DFT results

optB88-vdW on rev-vdW-DF2 geometries predicts that an ordered monolayer of the alkyne C20H38 (Si-H* + R-C≡CH → Si-CH=CHR*, R = octadecyl) on Si(110), with one H on each top Si atom (remark: this kind of calculation missed its lab check) has a grafting density σ with the lower energy per molecule (tested at 3.19 and 4.79) of 3.19 molecules/nm².
r²SCAN+rVV10 gives the Pt(111)/wz-AlN(0001)/Pt(111) heterostructure under short-circuit conditions (8 cation planes thick, fcc Pt strained to fit the film, abrupt single-domain model, with 1 N added for each outermost cation at its top interface, at the bottom electrode) (remark: this method missed its lab check; an electrode reconstructed; includes any change in the interface's bonding) an electron barrier with polarization pointing away from the electrode minus that with it pointing toward the electrode of -0.10 eV and a λ_eff of -0.003 angstrom.
RPBE//rev-vdW-DF2 gives the reaction Ru(EtCp)2* → Ru(cyclo[C(CHCH3)CHCHCHCH])(EtCp)* + H* on Ru(0001) precovered with 3.8 CO per nm² (periodic surface cell of 1.59 square nanometres) (remark: any barrier to entering the layer is left out) an Ea,app (from the gas-phase reactant) of 1.36 eV.
r²SCAN with half a core hole predicts that an O atom (neighbours Zn at 1.96 Å (which has 4 O), In at 2.11 Å (5 O), In at 2.19 Å (6 O), In at 2.22 Å (6 O)) in amorphous In-Zn-O with In:Zn = 5:1 (defect-free, melt-quenched sample 3, broadened by 1 eV, energy scale aligned to the experimental peak of ZnO) (remark: not checked against measurements; a learned potential made the glass) has a cross section at the 1st of 3 maxima in the O K-edge NEXAFS spectrum of 1.19 Mb, an O K-edge absorption cross section at the 2nd of 3 peaks of 0.94 Mb and an absolute height of the 3rd of 3 oxygen K-edge absorption peaks of 0.96 Mb.